Simulation summary

| Compound | Space group | System | Method | Result |
|---|---|---|---|---|
| LaCoO3 | Imma | -3% biaxial strain in the (010) plane | CHGNet 0.3.0 (machine-learned potential) | elastic strain energy 10.10 meV/atom; average of the two in-plane principal stresses (tension taken as positive) -4.544 GPa |
| cubic LaAlO3 | Pm-3m | +1.6% uniaxial strain along [111], other dimensions held | SCAN | elastic strain energy 3.626 meV/atom; σ (uniaxial, tension positive) 6.615 GPa |
| monoclinic Fe3Co8Pd | P2/m, monoclinic | under biaxial strain of +2% in the (010) plane | EAM (force field) | elastic strain energy 1.460 meV/atom; average of the two in-plane principal stresses (tension taken as positive) 0.709 GPa |
| trigonal HgZn3Se2Te2 | P3m1, trigonal | under biaxial strain of +3% in the (0001) plane | DFT-PBE | elastic strain energy 11.37 meV/atom; average of the two in-plane principal stresses (tension taken as positive) 2.283 GPa |
| orthorhombic Si7C | Amm2, orthorhombic | under biaxial strain of -2.4% in the (001) plane | Tersoff (force field) | elastic strain energy 12.28 meV/atom; average of the two in-plane principal stresses (tension taken as positive) -4.889 GPa |
| monoclinic Ge4SSe3 | Pm, monoclinic | uniaxial strain ∥ [100]: +1.2% | rVV10 | elastic strain energy 0.201 meV/atom; σ (uniaxial, tension positive) 0.216 GPa |
| tetragonal BaCu3Ga4 | P4/mmm, tetragonal | +1.5% biaxial (001) strain at constant perpendicular cell length | PET-OMat-S (machine-learned potential) | elastic strain energy 3.142 meV/atom; average of the two in-plane principal stresses (tension taken as positive) 1.674 GPa |
| monoclinic Cd6TeS3Se2 | Cm, monoclinic | under biaxial strain of -0.5% in the (001) plane | DFT-PBE | elastic strain energy 0.278 meV/atom; average of the two in-plane principal stresses (tension taken as positive) -0.310 GPa |